| Formula | Space group | Theory | Result |
|---|---|---|---|
| ZrMnGa2 | P4/mmm | r2SCAN | magnitude of CQ(Mn) 46.1 MHz; highest ν_NQR(Mn) 13.8 MHz; principal EFG component Vzz at the Ga site 7.88 ×10²¹ V/m²; gallium electric field gradient (EFG) asymmetry parameter 0.80; magnitude of CQ(Ga) 32.6 MHz; highest ν_NQR(Ga) 18.0 MHz |
| hexagonal YRh2B | P6222 | r2SCAN | magnitude of CQ(B) 1.02 MHz; highest ν_NQR(B) 0.579 MHz |
| Mn3Cr2Si3O12 | Ia-3d | r2SCAN+U | magnitude of CQ(O) 3.47 MHz; highest ν_NQR(O) 1.01 MHz |
| tetragonal ytterbium oxybromide | P4/nmm | r2SCAN+rVV10 | magnitude of CQ(Br) 61.0 MHz; highest ν_NQR(Br) 30.5 MHz |
| CsV3[BP2O8(OH)2]2·2H2O | C2/m | r2SCAN+U | magnitude of CQ(B) 0.144 MHz; highest ν_NQR(B) 0.072 MHz; principal EFG component Vzz at the P site 2.70 ×10²¹ V/m²; phosphorus electric field gradient (EFG) asymmetry parameter 0.21 |
| tetragonal ordered SrMg1.5Zn0.5Ge2 | P-4m2 | r2SCAN | magnitude of CQ(Zn) 0.403 MHz; highest ν_NQR(Zn) 0.121 MHz |
| monoclinic Sr8PdCu2 | C2/m | r2SCAN+rVV10 | magnitude of CQ(Cu) 14.5 MHz; highest ν_NQR(Cu) 8.37 MHz |
| monoclinic SrZn11Ga | C2/m | r2SCAN | magnitude of CQ(Ga) 9.56 MHz; highest ν_NQR(Ga) 5.09 MHz |
| trigonal InPuVCl6 | P-31c | r2SCAN+U | magnitude of CQ(V) 0.217 MHz; highest ν_NQR(V) 0.044 MHz; principal EFG component Vzz at the Cl site -5.91 ×10²¹ V/m²; chlorine electric field gradient (EFG) asymmetry parameter 0.47; magnitude of CQ(Cl) 11.7 MHz; highest ν_NQR(Cl) 6.04 MHz |
| rhombohedral Cs2LiAl3F12 | R-3m | r2SCAN | magnitude of CQ(Li) 0.012 MHz; highest ν_NQR(Li) 0.006 MHz; principal EFG component Vzz at the Al site -2.94 ×10²¹ V/m²; aluminum electric field gradient (EFG) asymmetry parameter 0.05; magnitude of CQ(Al) 10.4 MHz; highest ν_NQR(Al) 3.12 MHz |
| tetragonal Ca2LaAlO | P4/mmm | r2SCAN | magnitude of CQ(La) 18.8 MHz; highest ν_NQR(La) 4.02 MHz; principal EFG component Vzz at the Al site 0.45 ×10²¹ V/m²; aluminum electric field gradient (EFG) asymmetry parameter 0.00; magnitude of CQ(Al) 1.60 MHz; highest ν_NQR(Al) 0.480 MHz |
| monoclinic KBi(NO3)Cl3 | P21/c | r2SCAN | magnitude of CQ(Bi) 207 MHz; highest ν_NQR(Bi) 33.8 MHz; principal EFG component Vzz at the N site -0.26 ×10²¹ V/m²; nitrogen electric field gradient (EFG) asymmetry parameter 0.79; magnitude of CQ(N) 0.128 MHz; highest ν_NQR(N) 0.121 MHz |
| orthorhombic Y2CoS | Cmcm | r2SCAN | magnitude of CQ(S) 1.44 MHz; highest ν_NQR(S) 0.767 MHz |
| orthorhombic Gd2HfO5 | Cmcm | r2SCAN | magnitude of CQ(Hf) 1616 MHz; highest ν_NQR(Hf) 309 MHz |
| Ba2SrPd4Bi3 | P-4m2 | r2SCAN+rVV10 | magnitude of CQ(Sr) 69.0 MHz; highest ν_NQR(Sr) 11.5 MHz |
| orthorhombic ZrMn4B2 | Cmmm | r2SCAN | magnitude of CQ(B) 0.258 MHz; highest ν_NQR(B) 0.130 MHz |
| monoclinic MgCoF5 | P21/c | r2SCAN+U | magnitude of CQ(Co) 208 MHz; highest ν_NQR(Co) 43.0 MHz |
| monoclinic KMgCl3·6H2O | C2/c | r2SCAN | magnitude of CQ(Mg) 0.988 MHz; highest ν_NQR(Mg) 0.287 MHz |
| orthorhombic V2CrCo3 | Cmmm | r2SCAN | magnitude of CQ(Cr) 3.28 MHz; highest ν_NQR(Cr) 1.67 MHz |
| Ba2SrHf2O7 | I4/mmm | r2SCAN | magnitude of CQ(Sr) 4.15 MHz; highest ν_NQR(Sr) 0.692 MHz; principal EFG component Vzz at the Hf site -3.13 ×10²¹ V/m²; hafnium electric field gradient (EFG) asymmetry parameter 0.00; magnitude of CQ(Hf) 255 MHz; highest ν_NQR(Hf) 54.6 MHz |
| rhombohedral CsTl2LaF6 | R3 | r2SCAN | magnitude of CQ(La) 22.6 MHz; highest ν_NQR(La) 4.85 MHz |
| CsGeSbTe3 | P21/m | r2SCAN+rVV10 | magnitude of CQ(Ge) 32.5 MHz; highest ν_NQR(Ge) 5.40 MHz; principal EFG component Vzz at the Sb site 2.27 ×10²¹ V/m²; antimony electric field gradient (EFG) asymmetry parameter 0.84; magnitude of CQ(Sb) 29.8 MHz; highest ν_NQR(Sb) 8.09 MHz |
| rhombohedral K3Cr3TiO8 | R-3m | r2SCAN+U | magnitude of CQ(Cr) 5.31 MHz; highest ν_NQR(Cr) 2.74 MHz; principal EFG component Vzz at the Ti site 3.46 ×10²¹ V/m²; titanium electric field gradient (EFG) asymmetry parameter 0.00; magnitude of CQ(Ti) 20.7 MHz; highest ν_NQR(Ti) 4.43 MHz |
| RbSrAs | P4/nmm | r2SCAN+rVV10 | magnitude of CQ(Sr) 30.1 MHz; highest ν_NQR(Sr) 5.01 MHz; principal EFG component Vzz at the As site 3.05 ×10²¹ V/m²; arsenic electric field gradient (EFG) asymmetry parameter 0.00; magnitude of CQ(As) 23.0 MHz; highest ν_NQR(As) 11.5 MHz |
| tetragonal SrNiPdSn2 | I-4m2 | r2SCAN | magnitude of CQ(Ni) 1.69 MHz; highest ν_NQR(Ni) 0.847 MHz; principal EFG component Vzz at the Pd site 2.12 ×10²¹ V/m²; palladium electric field gradient (EFG) asymmetry parameter 0.00; magnitude of CQ(Pd) 33.8 MHz; highest ν_NQR(Pd) 10.1 MHz |
| NiVO3 | P-1 | r2SCAN+U | magnitude of CQ(V) 5.79 MHz; highest ν_NQR(V) 1.20 MHz |
| tetragonal Ti2NbRh | P4/mmm | r2SCAN | magnitude of CQ(Nb) 50.9 MHz; highest ν_NQR(Nb) 8.49 MHz; principal EFG component Vzz at the Rh site -5.79 ×10²¹ V/m²; rhodium electric field gradient (EFG) asymmetry parameter 0.00 |
| tetragonal La2Zn7In | P-4m2 | r2SCAN | magnitude of CQ(In) 171 MHz; highest ν_NQR(In) 28.5 MHz |
| monoclinic CaScO(AsO4) | C2/c | r2SCAN | magnitude of CQ(Sc) 61.8 MHz; highest ν_NQR(Sc) 13.2 MHz; principal EFG component Vzz at the As site 1.84 ×10²¹ V/m²; arsenic electric field gradient (EFG) asymmetry parameter 0.81; magnitude of CQ(As) 13.8 MHz; highest ν_NQR(As) 7.61 MHz |
| In2AlAsSe3 | Cm | r2SCAN+rVV10 | magnitude of CQ(As) 59.3 MHz; highest ν_NQR(As) 32.1 MHz |
| trigonal KDyVCl6 | P-31c | r2SCAN+U+rVV10 | magnitude of CQ(V) 0.200 MHz; highest ν_NQR(V) 0.043 MHz; principal EFG component Vzz at the Cl site -5.07 ×10²¹ V/m²; chlorine electric field gradient (EFG) asymmetry parameter 0.67; magnitude of CQ(Cl) 10.0 MHz; highest ν_NQR(Cl) 5.37 MHz |
| HfNbAg | P4/nmm | r2SCAN | magnitude of CQ(Nb) 40.9 MHz; highest ν_NQR(Nb) 6.81 MHz; principal EFG component Vzz at the Ag site -4.91 ×10²¹ V/m²; silver electric field gradient (EFG) asymmetry parameter 0.00 |